Calculated properties

- α-alumina (space group R3̄c), Cu_Al center, charge 0, spin 1, about C3 symmetry, nucleus: O with 3 Al at 1.86 to 1.97 Å and 1 Cu at 2.00 Å, 2.0 Å from the atom with the most spin, mean of 3 alike: PBEsol on HSE06 geometries isotropic ¹⁷O hyperfine coupling a -21.0 MHz, axial ¹⁷O hyperfine coupling b (A∥ = a + 2b) -13.6 MHz, quadrupole coupling eQVzz/h of ¹⁷O 2.74 MHz, net spin on the atom (in its Voronoi cell) 0.158 electrons
- the aqueous cleavage of the Zr-O bond of Zr(OH)3-OZr(OH)3 (a cluster model of ZrO2) by OH⁻, 3 further explicit waters, etchant at 1 mol/L, hydrolysis: r2SCAN-D4/SMD//B3LYP-D4 (remark: this method missed its lab check; the metal has fewer neighbors than in many solids, so may react far more easily than its film; the metal may hold too few waters; ωB97M-V's barriers on metals are below measured ones; forms with a further bridge, which can be much lower, were left out) Gibbs energy barrier at 25 °C (largest rise from the reactants or any minimum reached first) 40.4 kJ/mol, log10 of the Eyring rate per bond in s⁻¹ (25 °C, 1 mol/L of etchant) 5.7
- gas-phase reaction SiMe2(OH)2 → SiMe(OH)2 + Me: a collision-limit estimate on CCSD(T)//PBE0-D3(BJ) (remark: not checked against measurements) log10 of an upper bound on the high-pressure rate constant in s⁻¹ (200 °C) -24.8, log10 of an upper bound on the high-pressure rate constant in s⁻¹ (300 °C) -17.1, log10 of an upper bound on the high-pressure rate constant in s⁻¹ (400 °C) -11.8
- clean molybdenum (110) surface, reaction SiMe2(nOct)(NMe2) → C12H28NSi* + H* (by C-H scission; SiMe2(nOct)(NMe2) = (dimethylamino)dimethyl(octyl)silane), 1.54 nm² supercell, gas pressure 10 Pa: transition-state theory on rev-vdW-DF2//r2SCAN+rVV10 (remark: this method missed its lab check on sticking probabilities; crowded by its periodic images) Arrhenius activation energy of the reaction from the adsorbed state (250 °C) 0.34 eV, log10 of the rate constant of the reaction from the adsorbed state in s⁻¹ (250 °C) 9.2, log10 of the reverse rate constant in s⁻¹ (250 °C) 2.9, log10 of the reaction probability per collision (250 °C) 0.0
- aqueous Si–Si bond cleavage in SiH₂(SiH₃)-SiH₃ (a cluster model of silicon) by H2O with the assistance of NH₃, 1 M etchant, 3 more waters treated explicitly, associative channel: PBE0-D3(BJ)/SMD//B3LYP-D4 (remark: this method missed its lab check) Gibbs energy of the reactant complex relative to the separated reactants (25 °C) 27.4 kJ/mol, Gibbs energy of the first transition state relative to the separated reactants (Si-O forms, 25 °C) 75.4 kJ/mol, Gibbs energy of the first intermediate relative to the separated reactants (adduct, 25 °C) 69.8 kJ/mol, Gibbs energy of the second transition state relative to the separated reactants (Si-Si breaks, 25 °C) 81.7 kJ/mol, Gibbs energy of the second intermediate relative to the separated reactants (with the bond broken and a new group on the center, 25 °C) 73.8 kJ/mol, Gibbs energy of the third transition state relative to the separated reactants (H transfer, 25 °C) 72.8 kJ/mol
- lone zinc atom on a free-standing one-layer 1T-ZrS₂ membrane with one missing S atom in the top face, adsorption from the upper side, relaxed: r2SCAN+rVV10 (remark: this method missed its lab check) height above the sheet's mid-plane 1.79 Å
- hafnium silicate (space group I4₁/amd), Hᵢ center, μ_tot(q = 0) = 1 μB, μ_tot(q = -1) = 0 μB: DFT (r2SCAN) (remark: one charge is never the lowest (negative U); such energies were too low in their lab check) vertical emission energy if radiative (electron capture at charge 0) 0.97 eV, vertical photoionization energy (electron release from charge -1) 5.17 eV, vertical emission energy if radiative (hole capture at charge -1) 0.82 eV, vertical photoionization energy (hole release from charge 0) 5.02 eV
- polar orthorhombic (Pca21) Hf0.5Zr0.5O2 with Gd on 6.25% of the cation sites and compensating vacancies on 1.56% of the O sites, (001) film at +1% biaxial strain, one quasi-random Hf15Zr15Gd2O63 cell, uniform polarization reversal with the polar and spacer layers swapping roles: DFT (r2SCAN) (remark: the same calculation in r2SCAN+rVV10 missed its lab check; real films switch at far lower fields) intrinsic coercive field from the path's steepest slope (forward) 16.6 MV/cm, intrinsic coercive field from the path's steepest slope (backward) 22.9 MV/cm
- Ta segregated at the Σ5 (210)[001] symmetric tilt grain boundary in fcc Cu, solute coverage of one atom per 0.86 nm²: RPBE (remark: only its sign in r2SCAN was checked against measurements) Rice-Wang change in the work of separation per solute atom (negative if embrittling) (solute at its most stable site on either fracture surface) -0.01 eV
- rutile TiO₂ supercell (16 formula units) containing 1 oxygen vacancy and 2 Al substituting for Ti, most stable of the configurations considered, (110) layer coherent with RuO₂, sp. gr. Cm, a ≤ b (ideal rutile axes), single domain at 0 K, cell shape and volume fixed: DFT-PBEsol (remark: the same calculation in r2SCAN+rVV10 missed its lab check; the rutile cell can't hold a distortion that may lower it; for one orientation of the dopants; the cell is polar, so this may be a frozen ferroelectric's response; undoped rutile TiO2 comes out much too soft) lowest principal static permittivity 62.8, middle principal static permittivity 67.7, highest principal static permittivity 81.6
- butanal adsorbed on bare θ-TaN(0001), ending in Ta, 1.12 intact molecules per nm²: r2SCAN+rVV10 (remark: the surface is metastable, as it has a lower form) net Bader charge on the adsorbate -1.18 e, work function change on adsorption -0.96 eV
- wurtzite GaN alloyed with Be and Si at 8.33% and 8.33% of the cation sites, respectively, σ = 0, single SQS configuration, Ga₄₀Be₄Si₄N₄₈: DFT (r2SCAN) (remark: not checked against measurements) lattice constant a 3.136 Å, lattice constant c 5.108 Å